Computed values

Calculations on a 5-layer stack of WSe2 in AbA CaC AcA CaC AcA stacking (stacking notation starts at the bottom, capitals mark anions) with HSE06 on r2SCAN+rVV10 geometries (remark: not checked against measurements) yield a conduction band minimum relative to the vacuum above (at 0.53 of the way from Γ to K) of -3.630 eV, a share of the conduction band minimum on layer 1 from the bottom of 5 %, a share of the conduction band minimum on layer 2 from the bottom of 21 %, a share of the conduction band minimum on layer 3 from the bottom of 35 %, a share of the conduction band minimum on layer 4 from the bottom of 29 % and a share of the conduction band minimum on layer 5 from the bottom of 10 %.

With rev-vdW-DF2 with spin-orbit coupling, we obtain for a 5-layer stack of BN in Ab Ba Ab Ba Ab stacking (stacking notation starts at the bottom, capitals mark anions) (remark: not checked against measurements) a conduction band minimum relative to the vacuum above (at M) of -1.807 eV, a share of the conduction band minimum on layer 1 from the bottom of 6 %, a share of the conduction band minimum on layer 2 from the bottom of 25 %, a share of the conduction band minimum on layer 3 from the bottom of 37 %, a share of the conduction band minimum on layer 4 from the bottom of 25 % and a share of the conduction band minimum on layer 5 from the bottom of 6 %.